Simulation summary

- single gas-phase pair of neutral Al and Y atoms, lowest electronic state found, spin-unrestricted: scalar-relativistic r²SCAN 2M_S at R = 0.2 Å 2, 2M_S at R = 0.25 Å 2, 2M_S at R = 0.3 Å 2, 2M_S at R = 0.35 Å 2, 2M_S at R = 0.4 Å 2, 2M_S at R = 0.45 Å 2
- an isolated pair of neutral Ni and Mo atoms, lowest electronic state found, spin-unrestricted: scalar-relativistic Hartree-Fock (remark: unlike r2SCAN's) 2M_S at R = 1.4 Å 6, 2M_S at R = 1.5 Å 6